Calculated properties

Crystal & Space group & System & Theory & Remark & Result \\
\hline
Ge$_3$Pd$_4$Sr$_2$Zn & P$\bar{4}$m2 & - & revTPSS & - & density of states within about 0.4 eV of the Fermi energy 0.523 states/eV per atom \\
B$_6$Co$_2$HfTi & Amm2 & periodic 1/1 multilayer & PBEsol & - & density of states within about 0.4 eV of the Fermi energy 0.265 states/eV per atom \\
BaAgS2 & Cmcm & - & HSE06 & - & density of states within about 0.4 eV of the Fermi energy 0.271 states/eV per atom \\
AlAuZn & P4/mmm & periodic 4/4 multilayer & r2SCAN & - & density of states within about 0.4 eV of the Fermi energy 0.299 states/eV per atom \\
Ge$_5$Pb & P2$_1$/m & - & PBEsol & - & density of states within about 0.4 eV of the Fermi energy 0.110 states/eV per atom \\
Ti4ZnGaN2 & P-3m1 & 2 + 2 superlattice & SOGGA & - & density of states within about 0.4 eV of the Fermi energy 0.461 states/eV per atom \\
Al$_4$AsAu$_3$BaSr & Pmm2 & periodic 1/1 multilayer & optB88-vdW & - & density of states within about 0.4 eV of the Fermi energy 0.466 states/eV per atom \\
Ba$_2$Co$_3$Pb$_4$Rh$_3$ & P6/mmm & periodic 1/1 multilayer & LDA (VWN) & doubtful & density of states within about 0.4 eV of the Fermi energy 0.969 states/eV per atom; spin polarization P close to the Fermi level -26.45 %; largest atomic spin magnetic moment 0.351 μ_B \\